Simulation summary

H interstitial near the nitrided SiO₂/4H-SiC interface on the polar (0001) and (000-1) faces (1.5 Å into the amorphous SiO2 from interface 1, the Si face, (0001), of 4H-SiC against nitrided SiO2, bonded to 1 C at charge +2, bonded to 1 C at charge -1) was studied in TASK (remark: one site in one model; includes a wider rearrangement of the stack; not converged with the cell's size; the same calculation in HSE06 missed its lab check), where its transition level above valence band of 4H-SiC (+1/0) equals 1.21 eV.